DFT results

crystal; symmetry; case; method; remark; result
baddeleyite (ZrO2); -; titanium atom occupying a zirconium lattice site paired with fluorine at an interstitial site (Ti_Zr–F_i); HSE; "the host may rearrange around Ti_Zr–F_i(0); Ti_Zr–F_i can rearrange into a lower defect; the host may rearrange around F_i(0); F_i can rearrange into a lower defect"; binding energy (positive if they attract) (Ti_Zr(0) + F_i(0) → Ti_Zr–F_i(0)) 0.22 eV
m-HfO2; -; carbon atom occupying an oxygen lattice site paired with an indium atom occupying a hafnium lattice site (CO–InHf); HSE; the host may rearrange around C_O–In_Hf(+2); binding energy (positive if they attract) (Fermi level at mid-gap) 1.22 eV
InGaZnO4; P2/m; indium–oxygen divacancy (VIn–VO), ordered mixed crystal; r²SCAN; -; "binding energy (positive if they attract) (v_In(-2) + v_O(+2) → v_In–v_O(0)) 2.24 eV; binding energy (positive if they attract) (v_In(-3) + v_O(+2) → v_In–v_O(-1)) 2.64 eV"
4H-SiC; P6_3mc; chlorine atom occupying a carbon lattice site paired with a phosphorus atom occupying a carbon lattice site (ClC–PC); r²SCAN; Cl_C–P_C(+4) may not be converged; binding energy (positive if they attract) (Cl_C(+3) + P_C(+1) → Cl_C–P_C(+4)) -1.29 eV